With MS1, we obtain for Tl<sub>2</sub>YLaS<sub>4</sub> (space group P2/m) (biaxially strained by +1.6% in the (001) plane) a strain-induced change in total energy of 3.577 meV/atom and an average in-plane normal stress (+ tensile, − compressive) of 1.364 GPa.
Calculations on ZnCdMgO<sub>3</sub> (space group P-3m1) (-2% [0001] uniaxial strain) with MACE-MPA-0 (machine-learned potential) yield a strain-induced change in total energy of 2.870 meV/atom and a stress along the uniaxial loading direction (positive for tension) of -4.091 GPa.
With DFT (PBEsol), we obtain for rutile SnO2 (space group P42/mnm) (-3% uniaxial strain along [001]) a strain-induced change in total energy of 11.18 meV/atom and a stress along the uniaxial loading direction (positive for tension) of -9.776 GPa.
Calculations on GaInBP<sub>3</sub> (space group P6<sub>3</sub>mc) ((0001)-plane biaxial strain: -3%, cell clamped out of plane) with r²SCAN+rVV10 yield a strain-induced change in total energy of 23.00 meV/atom and an average in-plane normal stress (+ tensile, − compressive) of -6.941 GPa.
Calculations on ordered Hf<sub>0.75</sub>Zr<sub>0.25</sub>O<sub>2</sub> (space group P-4m2) (biaxially strained by -1.5% in the (100) plane) with DFT (r2SCAN) yield a strain-induced change in total energy of 4.934 meV/atom and an average in-plane normal stress (+ tensile, − compressive) of -4.876 GPa.
With DFT (r2SCAN), we obtain for Cs2PbCl2At2 (space group I4/mmm) (+1% uniaxial strain along [110]) a strain-induced change in total energy of 0.321 meV/atom and a stress along the uniaxial loading direction (positive for tension) of 0.223 GPa.
Calculations on GeBi<sub>2</sub>Te<sub>4</sub> (space group R-3m) (+0.75% [1-100] uniaxial strain) with GFN1-xTB (tight binding) yield a strain-induced change in total energy of 0.206 meV/atom and a stress along the uniaxial loading direction (positive for tension) of 0.337 GPa.
With DFT (r2SCAN), we obtain for Ga3AlN4 (space group P-43m) (+0.8% biaxial strain in the (001) plane) a strain-induced change in total energy of 1.124 meV/atom and an average in-plane normal stress (+ tensile, − compressive) of 2.103 GPa.
Calculations on ordered Ge<sub>0.5</sub>Si<sub>0.5</sub>O<sub>2</sub> (space group Cmmm) ([001]–[100] shear strain: +3%) with vdW-DF-cx yield a strain-induced change in total energy of 5.121 meV/atom and a σ<sub>shear</sub> of 6.180 GPa.
Calculations on GeSb2Te4 (space group R3m) (+3% uniaxial strain along [11-20]) with DFT-LDA yield a strain-induced change in total energy of 4.922 meV/atom and a stress along the uniaxial loading direction (positive for tension) of 1.725 GPa.
Calculations on BiCaS<sub>2</sub>Br (space group C2/m) (biaxially strained by +2% in the (010) plane) with WC yield a strain-induced change in total energy of 4.270 meV/atom and an average in-plane normal stress (+ tensile, − compressive) of 1.225 GPa.
Calculations on CuYBaS<sub>3</sub> (space group Cmcm) ([001]–[010] shear strain: +1.12%) with MACE-MPA-0 (machine-learned potential) yield a strain-induced change in total energy of 0.029 meV/atom and a σ<sub>shear</sub> of 0.035 GPa.